monoclinic Tl5Ni2Sc4 in P2/m, #10; DFT-r2SCAN; atomic volume: 21.1 A^3/atom
monoclinic SnGe2Sb in P2_1/m, #11; r²SCAN+rVV10; mass per unit volume: 5.73 g/cm³; energy relative to the most stable decomposition products: 41 meV atom⁻¹; E_coh: 3.56 eV/atom; total DOS at the Fermi energy: 0.04 per eV per atom